- isolated neutral P–Os diatomic system, lowest electronic state found, relative to the separate atoms: scalar-relativistic ωB97M-V (remark: not checked against measurements) interaction energy (0.6 Å apart) 878.6 eV, interaction energy (0.7 Å apart) 518.5 eV, interaction energy (0.8 Å apart) 317.1 eV
- MgO (magnesium oxide), V_O-Na_Mg associate, in its lowest form at each charge: HSE06 (remark: not checked against measurements) transition level above valence band (+1/0) 3.14 eV, pressure coefficient of the transition level's height above the valence band (+1/0) -12 meV/GPa, pressure coefficient of the transition level's depth below the conduction band (+1/0) 77 meV/GPa
- one Re atom on free-standing monolayer h-BN with a four-atom hole (one B and its three neighbours): RPBE on r²SCAN+rVV10 geometries (remark: the same calculation in r2SCAN+rVV10 missed its lab check; the path didn't fully converge; a second code binds it more weakly) energy relative to the free atom (at the transition state for passing through) -2.46 eV
- gaseous C6F6, name: hexafluorobenzene: ωB97M-V without VV10//ωB97X-D3(BJ) dipole moment 0.00 D, mean static electronic polarizability 10.7 Å³
- O vacancy in the vicinity of the a-InGaZnO4/a-HfO2 interface, 2.6 Å into the amorphous InGaZnO4 from interface 2, total charge +1, reaction: H in the O vacancy → the vacancy + H on a nearby anion: HISS + transition-state theory with a kT/h prefactor (remark: one path at one site in one model; not checked against measurements) log10 of the zero-point-corrected forward rate per second (at 125 °C) -11.0, log10 of the zero-point-corrected forward rate per second (at 400 °C) -1.0, log10 of the zero-point-corrected reverse rate per second (at 125 °C) -5.6, log10 of the zero-point-corrected reverse rate per second (at 400 °C) 2.2
- an O vacancy near the interface of Si4O5N2 on Si(001), 4.8 Å into the amorphous Si4O5N2 from interface 2, at a site bonded to 2 Si, Fermi level at the VBM of Si, against O2 molecules: r2SCAN (remark: one site in one model; probably a metastable form; not converged with the cell's size; not checked against measurements) formation energy (charge +2) 6.69 eV
- ZrO2(-111) (monoclinic, hydroxylated, bridging OH at 4.5 nm⁻²), Si atom (in C4H12NSi; bonded to 2 H and N, and to O of the surface) of the adsorbed product of the step O-H* + SiH2(NEt2)2 → O-SiH2(NEt2)* + HNEt2, coverage 0.75 per nm²: HSE06 ΔSCF on r²SCAN+rVV10 geometries (remark: not checked against measurements; the product may have lower forms) core-level Si 2p3/2 binding-energy shift (relative to Si bonded to 2 H and 2 N in gaseous SiH2(NEt2)2) 0.01 eV
- brookite TiO2 with 5 Sn for Ti in 8 formula units, one quasi-random cell, stress-free: PBEsol (remark: the same calculation in r2SCAN+rVV10 missed its lab check; these methods wrongly put other TiO2 phases below rutile; the brookite cell's phonons weren't tested) energy relative to the rutile phase 79.8 meV per formula unit
- *CCCHO → *CHCC + *O over Mo(111): RPBE//rev-vdW-DF2 (remark: not checked against measurements) reaction energy (each species adsorbed separately) -0.79 eV
- β-silicon nitride, Ge_N, on the N site with 3 Si neighbours at a mean 1.73 Å, net spin 0 μB at charge +3 and 1 μB at charge +2, in a metastable form at charge +3: r2SCAN (remark: one charge is never the lowest (negative U); one charge would lose its carrier to a band; this method missed its lab check) transition level above valence band (+3/+2) -0.48 eV, transition level below conduction band (+3/+2) 5.47 eV
- isolated neutral Cl–Ag diatomic system, lowest electronic state found, classical scattering by the repulsive part of the potential, by centre-of-mass energy: scalar-relativistic MP2 (remark: not checked against measurements) momentum-transfer cross section (at 100 eV) 3.81 Å², momentum-transfer cross section (at 300 eV) 2.38 Å², momentum-transfer cross section (at 1000 eV) 1.29 Å², momentum-transfer cross section (at 3000 eV) 0.627 Å²
- Si(001)-(2×1):H surface, apart from the reacting sites, reaction H2S(g) → SH* + H* (dissociative adsorption) at the two atoms of one dimer (bare Si and bare Si), 2.36 nm² cell: transition-state theory on HSE06-D3(BJ)//r²SCAN+rVV10 with a ωB97M-V cluster correction (remark: r2SCAN+rVV10 missed its lab check on barriers) log10 of the rate of crossing the barrier in s⁻¹ (from the gas at 1 Torr, per free site, 800 °C) 4.6, log10 of the rate of crossing the barrier in s⁻¹ (from the gas at 1 Torr, per free site, 1000 °C) 4.3, log10 of the rate constant of crossing the barrier in s⁻¹ (from the adsorbed state, 400 °C) 10.7, log10 of the rate constant of crossing the barrier in s⁻¹ (from the adsorbed state, 600 °C) 11.0, log10 of the rate constant of crossing the barrier in s⁻¹ (from the adsorbed state, 800 °C) 11.1, log10 of the rate constant of crossing the barrier in s⁻¹ (from the adsorbed state, 1000 °C) 11.2
- the gas-phase dissociative ionization e⁻ + MoO2(NEt2) → MoO(NEt2) + O⁺ + 2 e⁻: PBE0-D3(BJ)//ωB97X-D3(BJ) (remark: not checked against measurements) thermochemical threshold energy at 0 K 20.24 eV
- InAs (indium arsenide), Co_In: r²SCAN+rVV10 with HSE06 band edges (remark: a further charge may be stable; this method missed its lab check) highest stable charge 0.00 e, lowest stable charge -1 e
- conversion of HF + Si(OH)3(OIn(OH)2(H2O)) to Si(OH)4 + InF(OH)2(H2O) in water, undissociated molecules at 1 mol/L in pure water, no explicit solvent: LC-ωPBE-D3(BJ)/SMD//B3LYP-D4 (remark: checked against only a few measurements; the continuum hydrates HF too weakly) Gibbs energy of reaction at 25 °C -30.6 kJ/mol
- gas-phase reaction Al(C2H5)Br2 → AlBr2 + C2H5: a collision-limit estimate on PBE0-D3(BJ) with Lindemann falloff (remark: not checked against measurements) log10 of an upper bound on the rate constant in s⁻¹ (300 °C, in 100 Pa of N2) -8.4